DFT results

Calculations on N2H4(ads) → NH2NH(ads) + H(ads) on MeCp-covered Ru(0001) (1.9 MeCp/nm²) (surface cell area 1.59 nm²) with harmonic transition-state theory on rev-vdW-DF2 (remark: this method missed its lab check on clean surfaces' barriers; any barrier to entering the layer is left out) yield a log10 of the probability of reaction per impinging gas molecule at 300 °C, provided the layer does not block it of 0.0. Calculations on the reaction MoCp(CO)2(NO)* → Mo(cyclo[CCHCHCHCH])(CO)2(NO)* + H* on Mo(321) precovered with 10.8 NH per nm² (surface cell area 1.67 nm²) with harmonic transition-state theory on RPBE//rev-vdW-DF2 (remark: the barrier may be far too high, as the path may not begin at the reactant's lowest pose; may be too fast, as any rise to the separated fragments isn't counted) yield a log10 of the probability of reaction per impinging gas molecule at 300 °C, provided the layer does not block it of -21.7. Calculations on the reaction RhH(CO)4* → Rh(CO)4* + H* on Rh(111) with harmonic transition-state theory on rev-vdW-DF2 (remark: this method missed its lab check on barriers; it probably has a faster way to split) yield a log10 of the reactive sticking coefficient at 300 °C of 0.0.